## O interstitial in 2:1:3 (In:Ga:Zn) amorphous In-Ga-Zn oxide, at a site where it rests at charge 0 as a peroxide ion, with O bonded to Ga at 1.91 Å, In at 2.38 Å, and O bonded to Zn at 2.01 Å, Zn at 2.02 Å, Zn at 2.15 Å
HSE06 (relaxed in HSE06) results
remark: a learned potential made the glass; not checked against measurements, and a related check on crystals missed; one site in one model; includes a lasting rearrangement of the glass
transition level ε(-/2-) measured from the VBM: 0.77 eV

## reaction CoCp(CO)2* → Co(CO)2* + (Cp)* on Si-terminated CoSi2(111) precovered with 6.1 Co per nm², cell cross-section 1.49 nm^2
rev-vdW-DF2 results
remark: this method missed its lab check on clean surfaces' barriers; an adsorbed state may be short-lived; it may split as it lands; DFT didn't follow the whole path
activation energy from the adsorbed reactant: 0.95 eV

## adsorbate-free Si(001)-(2×1), reaction PH3(g) → PH2* + H* (dissociative adsorption) at neighbouring atoms of two dimers in one row (bare Ge and bare Ge), periodic surface cell, 2.36 nm²
RPBE//r2SCAN+rVV10 results
remark: r2SCAN+rVV10 missed its lab check on barriers; a state with two lone dangling bonds may have a lower, spin-polarized form; the adsorbed state is at another site
ΔE‡ (from the adsorbed state): 0.90 eV

## H_i defect in amorphous In-W oxide, cation ratio In:W = 14:1, 156-atom cell, configuration 6, Fermi energy at the conduction band edge, ½H2 reference
HSE06 results
remark: a learned potential made the glass; not checked against measurements
formation energy E^f[X^q] of the lowest-energy site, q = +1: -1.58 eV
E_form at the most stable site (q = -1, hydride only for q = -1): 0.95 eV
minimum formation energy across sites in the -1 charge state (O–H configuration with two electrons trapped nearby): 0.42 eV

## reconstructed C54 TiSi2(001) slab with 5.1 I per nm² adsorbed, reaction HI(g) → I(surface) + 1/2 H2(g), 1.57 nm^2 surface supercell
RPBE//r2SCAN+rVV10 results
remark: not checked against measurements; a rebuilt layer, which a real surface needn't reach
coverage-averaged reaction energy, 0 → this coverage: -1.47 eV

## uncovered (111) face of platinum, surface Pt atom (bonded to 9 Pt, and to C and 2 Co of the adsorbate; 0.2 Å above the adsorbate-free surface's top heavy atom) beside the adsorbed product of the step CCTBA → CO* + C11H10Co2O5* (CCTBA dissociates at its Co-C bond), adsorbed at an areal density of 0.94/nm²
r2SCAN+rVV10 results
remark: the program warned about the relaxation's electronic state; the product may have lower forms
minimum Pt–Pt bond length: 2.71 Å
longest Pt–Pt bond: 2.99 Å
Pt–C bond length to the adsorbate: 2.07 Å
length of the shortest platinum–cobalt bond to the adsorbate: 2.52 Å
longest Pt–Co bond length to the adsorbate: 2.78 Å

## α-gallium nitride, Be–B defect pair (Be_Ga–B_Ga), charge 0, spin 1/2, about Cs symmetry, nucleus: Ga with 4 N at 1.95 Å, 4.5 Å from the atom with the most spin, mean of 2 alike
PBEsol on HSE06 geometries results
remark: the isotropic part lacks core polarization
A_iso(⁶⁹Ga): -6.20 MHz
b(⁶⁹Ga) (axial hf term, A∥ = a + 2b): 0.52 MHz

## gas-phase oxidative addition Mo(EtCp)2 + HCl → MoH(EtCp)2Cl
r2SCAN-D4//ωB97X-D3(BJ) results
remark: the same calculation in ωB97M-V missed its lab check on activation energies
enthalpy barrier at 298 K with respect to the free reactants on the triplet potential energy surface: -24.7 kJ/mol

## ferroelectric orthorhombic (Pca2_1) Hf0.5Zr0.5O2 (001) film sandwiched between short-circuited SrO-terminated SrVO3(001) electrodes, 8 cation planes thick, ordered alloy, cubic perovskite SrVO3 strained to fit the film, abrupt single-domain model, polarization counted from cubic fluorite
spin-polarized r2SCAN+rVV10 on geometries relaxed without spin results
remark: the same calculation in HSE06 missed its lab check; the electrode is strained by up to 6.8%; sensitive to spin
Schottky barrier for holes ΦBp (P toward the contact): 2.05 eV

## clean GaAs(111)A-2×2, neutral Be atom on Ga's site, 1.66 nm² cell
RPBE//r2SCAN+rVV10 results
remark: r2SCAN+rVV10 missed its lab check; a carrier lies partly on the slab's underside
surface-layer segregation energy relative to the fifth atomic layer (negative if favorable): 0.26 eV
segregation energy, E(atomic layer 3) − E(atomic layer 5): -0.01 eV

## SrTiO3 in the perovskite structure with 4 Na and 4 Ta substituting for Sr and Ti, respectively, per 8 f.u., stress-free P1 structure, one SQS configuration
r2SCAN+rVV10 results
remark: not checked against measurements
average distance from Ta to its bonded neighbors: 1.975 Å
shortest Ta–X bond (X = any bonded atom): 1.915 Å
effective coordination number (ECN) of tantalum: 5.9
Δr_max(Ta) from the ideal site: 0.11 Å
Δr_max(O) from the ideal site: 0.45 Å

## alpha-alumina (No. 167), Be substitutional on Al, charge +1, spin 1, about C1 symmetry, nucleus: O with 4 Al at 1.87 to 2.03 Å, 2.48 Å from the atom with the most spin
r2SCAN on HSE06 geometries results
¹⁷O quadrupolar coupling constant CQ: -0.97 MHz
spin-up minus spin-down electron count in the atom's Voronoi cell: 0.142 electrons

## gas-phase ligand-exchange reaction ZrF4 + GeH4 → ZrHF3 + GeH3F
CCSD(T)//ωB97X-D3(BJ) results
remark: not checked against measurements
enthalpy change from reactants to products at 298 K: 170.7 kJ/mol

## fluorinated monoclinic ZrO2(-111), with 18.0 F per nm², reaction Zr* + 4 F* + 2 HNMe2(g) → Zr vacancy + ZrF2(NMe2)2(g) + 2 HF(g) at a top Zr atom (originally bonded to 6 F; already out on the surface, 6.4 Å from its lattice site), in a rebuilt form of the surface, 1.33 nm² cell
r2SCAN+rVV10 results
remark: this method missed its lab check on which materials etch; the surface has many rebuilt forms, and lower ones may exist; the surface is metastable, as it has a lower form
energy of the overall reaction per atom removed: 4.85 eV

## interstitial O near the Ge(001)/HfO2 interface, 0.5 Å into the Ge from interface 1, the upper (001) face of Ge against HfO2, bonded to 2 Ge at charge +2, bonded to 1 Ge + 1 Hf at charge -2
r2SCAN results
remark: one site in one model; one charge is only metastable; includes a wider rearrangement of the stack; not converged with the cell's size; the same calculation in HSE06 missed its lab check
E(+2/+1) − EV, with EV of Ge: -0.03 eV
E(+2/0) − EV, with EV of Ge: -0.12 eV
E(+1/0) − EV, with EV of Ge: -0.21 eV

## a shorted capacitor of tetragonal (P4mm) PbZr0.5Ti0.5O3 (001) between Rh-ended RhAl(001) electrodes, 16 cation planes thick, ending in (Zr,Ti)O2 below and PbO above, ordered alloy, CsCl-type RhAl strained to fit the film, abrupt single-domain model, polarized away from the top interface
LDA on r2SCAN+rVV10 geometries results
remark: not checked against measurements; the electrode is strained by up to 5.2%; a band edge is near the Fermi level in r2SCAN+rVV10, so carriers may spill into the film
electric field in the film perpendicular to the interfaces (positive in the polarisation direction): -4.8 MV/cm